Ta4Os2NiPdSn4 (I-4), under biaxial strain of +1.5% in the (001) plane / PET-OMat-S+D3(BJ) (machine-learned potential) / energy relative to the unstrained cell: 6.501 meV/atom / mean in-plane stress, positive in tension: 3.557 GPa
Ge2Si11C (Imm2), 12 GPa / DFT-r2SCAN / density of states within about 0.4 eV of the Fermi level: 0.048 states/eV per atom